Calculated properties

crystal & symmetry & case & functional & remark & result \\
\hline
amorphous Ga-Zn oxide (Ga:Zn = 1:2) & - & O atom (neighbours Ga at 1.83 Å (which has 5 O), Zn at 1.86 Å (4 O), Zn at 2.01 Å (4 O); 2.68 Å from the defect) at an O vacancy holding one H (charge -1; as H on metal; the missing O was bonded to 4 Zn; nearest metals Zn at 1.7 Å, Zn at 2.0 Å, Zn at 2.3 Å, Zn at 2.7 Å and Zn at 3.3 Å) & r2SCAN ΔSCF & not checked against measurements; a learned potential made the glass; it may ionize in a larger cell; metals trap two of the electrons, and in HSE06 such forms are almost never as stable as charge +1; includes a lasting rearrangement of the glass; without the cell's charged background, about 0.2 eV higher per unit of positive charge & oxygen 1s core-level binding energy minus its mean value in the film without defects -0.24 eV \\
bixbyite Y2O3 & - & tin substituting for yttrium (Sn_Y), Y sublattice position coordinated by 6 O atoms, mean separation 2.28 Å, total spin magnetization 1 μB (charge state -2), 0 μB (charge state -3) & DD-r2SCAN & one charge is never the lowest (negative U); the host also self-traps holes; such values missed their lab check & photon energy of vertical emission on hole capture at charge -3, if radiative 5.16 eV \\
a-In–Ga–Zn–O with cation ratio In:Ga:Zn = 1:1:2 & - & Zn atom (bonded to 3 O; to 4 O without the defect; 2.51 Å from the defect) at an O vacancy holding one H (charge -1; as H on metal; the missing O was bonded to 1 In and 3 Zn; nearest metals Zn at 1.7 Å, In at 1.8 Å, Zn at 2.2 Å, Zn at 2.5 Å and Zn at 3.5 Å) & HSE06 on r2SCAN geometries & such values missed their lab check; a learned potential made the glass; it may ionize in a larger cell; metals trap two of the electrons, and in HSE06 such forms are almost never as stable as charge +1 & zinc-67 quadrupolar coupling C_Q 47.9 MHz \\
wurtzite GaN & P63mc & Si on Ga's site next to interstitial N, charge +1, spin 1/2, about Cs symmetry, nucleus: Ga with 4 N at 1.96 Å, 2.9 Å from the atom with the most spin & DD-PBE0 on HSE06 geometries & the sign means little, as η is near 1 & e²qQ/h for ⁶⁹Ga 3.99 MHz \\
anatase (TiO2) & - & complex formed by yttrium substituting for titanium and aluminum substituting for titanium (Y_Ti–Al_Ti), charge -1, spin 1/2, about Cs symmetry, nucleus: O with 3 Ti at 1.92 to 2.00 Å, 2.69 Å from the atom with the most spin, mean of 2 alike & PBEsol on HSE06 geometries & this charge is never the stable one & a_iso(¹⁷O) -7.28 MHz; ¹⁷O anisotropic hfi parameter (A∥ − a)/2 -9.16 MHz; spin-up minus spin-down electron count in the atom's Voronoi cell 0.057 electrons \\
initially clean Ag(100) after adsorption of 0.8 O atoms per nm² & - & 1.33 nm² slab cell & r2SCAN+rVV10 & this method missed its lab check on level shifts & φ 4.43 eV; shift in work function (ΔΦ) caused by the surface modification 0.16 eV \\
zinc-blende InP & F-43m & palladium substituting for indium (Pd_In), total magnetization (μB): 2 for q = +1, 3 for q = 0 & DFT-r2SCAN & the same atoms are lower as another defect; the spin is unsure; such values missed their lab check & relaxation energy in charge state +1, from the equilibrium geometry of charge state 0 0.07 eV; Huang–Rhys factor in charge state +1, starting from the geometry of charge state 0 4.0; energy of the effective phonon mode at charge +1, 1D configuration coordinate for the +1/0 transition 12 meV; relaxation energy in charge state 0, from the equilibrium geometry of charge state +1 0.08 eV; Huang–Rhys factor in charge state 0, starting from the geometry of charge state +1 4.5; energy of the effective phonon mode at charge 0, 1D configuration coordinate for the +1/0 transition 14 meV \\
dissociation of adsorbed CH3CH2I into adsorbed CH3CHI and H on the Rh(111) surface precovered with 1.9 MeCp ligands per nm² & - & slab cell with a surface area of 1.57 nm² & rev-vdW-DF2 & this method missed its lab check on clean surfaces' barriers; only an estimate, as no saddle converged; the clean surface's cell may differ in width; the clean surface's value is doubtful; further bonds break past the saddle; the top lies below the separated reactants or products & change in apparent activation energy relative to the clean surface, both measured from the gas phase 0.22 eV \\
the reaction Ru(PF3)* → Ru* + PF3* on Al/Ru-terminated RuAl(110) & - & - & rev-vdW-DF2 & - & TS Ru···P distance (bond cleavage) 3.11 Å; ν‡ (magnitude of the imaginary frequency, fixed slab) 9 cm⁻¹; net adsorbate charge at the transition state from Bader analysis -0.71 e; ZPE correction to Ea,fwd -0.01 eV \\
aqueous cleavage of the In-O bond of In(OH)2(H2O)-OGa(OH)2(H2O) (a cluster model of an oxide of In, Ga, Zn or Sn, such as IGZO or ITO) by oxalic acid & - & microsolvated by 3 extra waters, 1 mol/L etchant, metal binds the entering ligand first & ωB97M-V/C-PCM//B3LYP-D4 & this method missed its lab check; the change with temperature is unreliable; the metal has fewer neighbors than in many solids, so may react far more easily than its film; the metal may hold too few waters; ωB97M-V's barriers on metals are below measured ones; forms with a further bridge, which can be much lower, were left out & common logarithm of the transition-state theory (TST) rate per bond per second in 1 molar etchant at 80 °C 0.3 \\
Al-Ti compound Al3Ti & I4/mmm & complex formed by an aluminum-site vacancy and the nitrogen interstitial (V_Al–N_i), Al(2b) vacancy in the D0₂₂ phase & PBEsol + defect scattering theory & not checked against measurements & orientationally averaged specific residual resistivity (dilute limit) 15.9 μΩ cm per at.% \\
α-cristobalite SiO2(101) with a single-silanol density of 4.9 nm⁻² & - & band of the O-H stretch of hydrogen-bonded OH bonded to Si (one mode per cell) at the reacting site before the step O-HfCl3* + H2S → O-HfCl2(SH)* + HCl (earlier: HfCl4 binds at O-H and loses Cl as HCl), 1.6 nm² per periodic cell & rev-vdW-DF2 & such values missed their lab check in r2SCAN+rVV10 & harmonic normal-mode frequency 3487 cm⁻¹ \\
Ge(111), with one H on each top Ge atom & - & etch step Br2(g) → Br (on a further Ge) + Br (on the site's own Ge), with the surface's Ge-Ge and Ge-Ge (the named bond) parted (the first reaction of Br2 near the Ge-Ge back bond of (*Ge)2GeBr2; once the site has reacted with 1 HBr), 1.25 nm² cell & transition-state theory on rev-vdW-DF2//r2SCAN+rVV10 & r2SCAN+rVV10 missed its lab check on barriers; a lower path may exist; another bond may react more easily & log10(rate/s⁻¹) per free site, from the gas at 1 Torr and 25 °C -0.2; log10(rate/s⁻¹) per free site, from the gas at 1 Torr and 250 °C 0.9; log10(rate/s⁻¹) per free site, from the gas at 1 Torr and 600 °C 1.7; common logarithm of the elementary-step rate constant in s⁻¹ at 25 °C, referenced to the adsorbed state 2.8; common logarithm of the elementary-step rate constant in s⁻¹ at 250 °C, referenced to the adsorbed state 7.1; common logarithm of the elementary-step rate constant in s⁻¹ at 600 °C, referenced to the adsorbed state 9.3 \\
unsupported (001) nanosheet comprising 2 cationic layers of orthorhombic Pca21-ZrO2 & - & bulk P along [001], H2O surface density of 2 per 27 Å² on each of the two faces & r2SCAN+rVV10 & not checked against measurements; it may have no barrier to the lower form; sensitive to the arrangement of H; only metastable & electron potential energy in vacuum outside the positive polar surface minus that outside the negative one -0.26 eV \\
N dangling bond (backed by two Si) with Se in place of the N near the interface of nitrided SiO2 on Si(110) & - & 0.2 Å from interface 2 on the Si side & DFT-HSE06 & one site in one model; shallow levels aren't counted & stable charge state throughout the Si band gap 0.00 e \\
ordered Mg0.5Zn0.5O & Pmc2_1 & rhenium substituting for zinc (Re_Zn), chemically ordered alloy & DFT-HSE06 & - & dNN(Re–O) at q = +1 1.95 Å; Re displacement from the ideal lattice site, charge state +1 0.42 Å; dNN(Re–O) at q = 0 1.84 Å; Re displacement from the ideal lattice site, charge state 0 0.48 Å \\
HfZrO4 & Pc & Y on Zr's site next to interstitial H, net spin 1 μB at charge -1 and 0 μB at charge -2, in a metastable form at charge -1 & HSE06 + one-dimensional multiphonon theory & one charge is never the lowest (negative U); the host also self-traps holes; near or past the s-wave limit, so it only shows fast capture; depends on where the coupling is taken; such values missed their lab check badly, and real capture can be far faster & direct multiphonon hole capture cross-section at 300 K, charge state -2 6.1e-14 cm²; direct multiphonon hole capture cross-section at 150 K, charge state -2 7.3e-14 cm²; direct multiphonon hole capture cross-section at 450 K, charge state -2 6.6e-14 cm²; nonradiative hole capture coefficient at 300 K, direct multiphonon emission, for a centre initially in charge state -2 4.5e-07 cm³/s; activation energy of the hole capture cross section near 300 K for charge state -2 0.00 eV \\
1T-HfS2 & - & nitrogen interstitial (N_i), best-case growth conditions for incorporation, μ_N = -1.03 eV with the elemental standard state as zero & r2SCAN+rVV10 with HSE06 band edges & a lower state may be missing; not checked against measurements & defect formation energy ΔHD,q (q = +1, EF = EV) 2.58 eV; defect formation energy ΔHD,q (q = 0, EF = EV) 2.79 eV; defect formation energy ΔHD,q (q = -1, EF = EV) 3.17 eV; defect formation enthalpy with the Fermi energy at midgap 2.25 eV \\
gaseous SnCl2(NMe2) & - & name: dichloro(dimethylamido)tin & G0W0@ωB97X-D3(BJ)//ωB97X-D3(BJ) & not checked against measurements & ionization energy of occupied level 7, counted from the highest, degenerate levels grouped 11.7 eV; ionization energy of occupied level 8, counted from the highest, degenerate levels grouped 11.9 eV; ionization energy of occupied level 9, counted from the highest, degenerate levels grouped 12.2 eV; ionization energy of occupied level 10, counted from the highest, degenerate levels grouped 12.6 eV; ionization energy of occupied level 11, counted from the highest, degenerate levels grouped 14.7 eV; ionization energy of occupied level 12, counted from the highest, degenerate levels grouped 15.0 eV \\
tetragonal (P42/nmc) HfO2 with Sc on 6.25% of the cation sites and compensating vacancies on 1.56% of the O sites & - & clamped to the polar phase's (001) plane at 0% biaxial strain, in its own lowest orientation, one quasi-random Hf30Sc2O63 cell & DFT-r2SCAN & the same calculation in r2SCAN+rVV10 missed its lab check; the tetragonal cell is distorted, and is tetragonal only on average & film energy relative to the polar orthorhombic phase (Pca2_1) film 55.8 meV per formula unit \\
V monomer on Ru(10-10) & - & - & transition-state theory on PBEsol & the same calculation in r2SCAN+rVV10 missed its lab check on barriers & jump rate per path along the easiest diffusion direction at 25 °C 6.7e+07 s⁻¹; jump rate per path along the easiest diffusion direction at 100 °C 6.1e+08 s⁻¹; jump rate per path along the easiest diffusion direction at 250 °C 7.5e+09 s⁻¹; jump rate per path along the easiest diffusion direction at 400 °C 3e+10 s⁻¹ \\
zirconium boride ZrB2 & P6/mmm & rhodium impurity atoms dissolved, chemical potentials bounded by the elemental phases or spontaneous vacancy formation, competing compounds not considered & DFT-r2SCAN & this method missed its lab check; may not be converged with the cell's size; this route is in doubt & Zr-rich equilibrium activation enthalpy of diffusion via V_Zr, with its most stable site as the zero of energy 11.68 eV; B-rich equilibrium activation enthalpy of diffusion via V_Zr, with its most stable site as the zero of energy 6.23 eV \\
WC & P-6m2 & Cl trapped at a vacancy of W, Cl next to 5 W and 5 C, host C displaced off the lattice sites & DFT-r2SCAN & not checked against measurements; the small cell strains the interstitial, raising its energy & ZPE-uncorrected E_bind(Cl_i–vacancy) with attraction taken as positive 6.61 eV; interstitial Cl–vacancy binding energy including zero-point energy (positive = attractive) 6.62 eV \\
Mo & Im-3m & cleavage through a sheet of P on Mo sites in the (100) plane, 2.52 P per nm² or 1 per 4 primitive cells of the plane, neutral cell, cut between atomic planes 1.58 Å apart & DFT-r2SCAN & r2SCAN probably overstates the clean faces' magnetism & rigid decohesion energy at an opening of 2.2 Å 5.662 J/m^2; ideal work of separation (rigid, fully separated) 6.638 J/m^2 \\
the transition state of the gas-phase protolysis Ru(C2H5)Cp(CO)2 + HBr → Ru(C2H5)Br(CO)2 + CpH & - & singlet path & ωB97X-D3(BJ) & - & r(Ru–C) for the bond being broken 2.27 Å; Mayer bond order of the scissile ruthenium–carbon bond 1.53; r(H–Br) for the bond being broken 2.05 Å; Mayer bond order of the scissile hydrogen–bromine bond 0.31; length of the forming Ru–Br bond 3.48 Å; Mayer bond order (MBO) of the Ru–Br bond being formed 0.15 \\
hydroxylated monoclinic HfO2(-111), with 2.3 terminal OH and 2.3 bridging OH per nm² & - & O atom (in C6H14O2Ti; bonded to C and Ti, and to Hf of the surface) of the adsorbed product of the step O-H* + O-Ti(OiPr)3* → (O)2Ti(OiPr)2* + iPrOH (earlier: Ti(OiPr)4 binds at O-H and loses OiPr as iPrOH), coverage 0.76 per nm² & r2SCAN ΔSCF on r2SCAN+rVV10 geometries & not checked against measurements; the product may have lower forms & core-level O 1s binding-energy shift relative to O bonded to C and Ti in gaseous Ti(OiPr)4 -0.41 eV; initial-state part of the O 1s shift (relative to O bonded to C and Ti in gaseous Ti(OiPr)4) 0.59 eV; final-state (screening) part of the O 1s shift (relative to O bonded to C and Ti in gaseous Ti(OiPr)4) -1.00 eV \\
ZnF2(110) & - & ligand transfer F* + SOCl2 → Cl* + SOFCl, which hands Cl to a top Zn atom (originally bonded to 5 F), 1.65 nm² slab cell & transition-state theory on RPBE//r2SCAN+rVV10 & r2SCAN+rVV10 missed its lab check on barriers; a lower path may exist & log10(rate/s⁻¹) per free site, from the gas at 1 Torr and 150 °C -7.9; log10(rate/s⁻¹) per free site, from the gas at 1 Torr and 250 °C -6.2; log10(rate/s⁻¹) per free site, from the gas at 1 Torr and 350 °C -5.0 \\
zircon-type HfSiO4 & - & fluorine substituting for oxygen (F_O), total magnetization (μB): 0 for q = +1, 1 for q = 0 & HISS & one charge is never the lowest (negative U); such values missed their lab check & vertical optical transition energy for electron ionization at q = 0 4.66 eV; photon energy of vertical emission on hole capture at charge 0, if radiative 3.55 eV \\
gas-phase dissociative ionization e⁻ + VCl3(NEt2) → VCl2(NEt2)⁺ + Cl + 2 e⁻ & - & - & r2SCAN-D4//ωB97X-D3(BJ) & not checked against measurements & minimum energy thermochemically required for the reaction at 0 K 11.14 eV \\
molybdenum phosphide MoP & P-6m2 & vacancy-mediated migration of beryllium, substituting for Mo, as a complex with a vacant Mo site & DFT-r2SCAN & a structure wasn't relaxed in its final electronic state & Bader charge on Be in the most stable configuration 1.57 e; m_Be, lowest-energy state 0 μ_B; defect-induced volume change upon relaxation, lowest-energy state -1.2 Å^3; shortest Be–P interatomic distance in the most stable configuration 2.10 Å; shortest Be–Mo interatomic distance in the most stable configuration 2.45 Å \\
H12Si108 model of a-Si:H with 10% H & - & reaction Si-H + HCl → Si-Cl + H2 of one molecule with one Si-H bond, average of 3 typical bonds & r2SCAN on r2SCAN+rVV10 geometries & the same calculation in r2SCAN+rVV10 missed its lab check on reaction energies; a learned potential made the glass; some cells of the glass have a lower form & overall reaction energy from the separated molecule and glass to the reacted glass and gaseous by-product (negative if exothermic) -0.11 eV \\
ZrS2/MgCl2 heterostructure (ZrS2 bottom, MgCl2 top), layers parallel, midway between AbC AbC and AbC BcA stacking & - & stacking order: bottom → top, anions: uppercase, in-plane lattices: strained to match & HSE06-D3(BJ) on r2SCAN+rVV10 geometries & not checked against measurements & electrostatic potential jump from the vacuum below to the vacuum above 59.7 mV \\